| Crystal | Space group | System | Method | Result |
|---|---|---|---|---|
| Ti2AlN | P63/mmc, #194 | migration of the manganese interstitial | PBEsol on r2SCAN geometries | Mn magnetic moment in the lowest-energy configuration 1.26 μB |
| Ta2AlC | P63/mmc, #194 | manganese interstitial (Mn_i) | optB86b-vdW on r2SCAN geometries | local magnetic moment on Mn 1.59 μB |
| Cu | Fm-3m, #225 | pair of substitutional Mn and F atoms on the Cu sublattice, 108-site supercell, pair separation 2.01 Å, lattice-site separation 2.53 Å, 4 common host neighbors | DFT-r2SCAN | local magnetic moment on Mn 4.00 μB; local magnetic moment on F 0.05 μB |